2H-molybdenum(IV) sulfide, N-for-S substitution adjacent to a Nb-for-Mo substitution, 2H polytype, at the measured lattice, charge 0 | r²SCAN (remark: such values missed their lab check, which had only other elements) | initial-state Mo 3d binding-energy shift from the perfect crystal (mean over 2 atoms 2.4 Å from the defect's centre): -0.08 eV | initial-state S 2p binding-energy shift from the perfect crystal (one atom 2.4 Å from the defect's centre): -0.50 eV | initial-state S 2p binding-energy shift from the perfect crystal (mean over 2 atoms 2.7 Å from the defect's centre): -0.32 eV | initial-state S 2p binding-energy shift from the perfect crystal (mean over 2 atoms 3.2 Å from the defect's centre): -0.34 eV | initial-state Mo 3d binding-energy shift from the perfect crystal (mean over 2 atoms 3.4 Å from the defect's centre): -0.14 eV | initial-state S 2p binding-energy shift from the perfect crystal (mean over 2 atoms 3.4 Å from the defect's centre): -0.15 eV